First-principles data

At the DFT-LDA level, In8P3As5 (Pm) (Pm order with 33% unlike pairs) (remark: doubtful: it includes the strain energy of another functional's geometry) shows an E_rel (reference: Pm ordering, 46% unlike pairs) of -0.085 meV atom⁻¹.

At the bond-order (force field) level, Cd8Se3Te5 (Pm) (Pm order with 33% unlike pairs) shows an E_rel (reference: Pm ordering, 46% unlike pairs) of -0.480 meV atom⁻¹.

According to DFT (PBEsol), monoclinic Mg4SSeTe2 (Pm, no. 6) (Pm-type order, 62% pairs of dissimilar atoms) has an E_rel (reference: Pm ordering, 46% unlike pairs) of -19.52 meV atom⁻¹.

At the PET-OMat-S+D3(BJ) (machine-learned potential) level, monoclinic Cd4AsPCl2 (Pm, no. 6) (Pm-type order, 62% pairs of dissimilar atoms) shows an E_rel (reference: Pm ordering, 46% unlike pairs) of -97.44 meV atom⁻¹.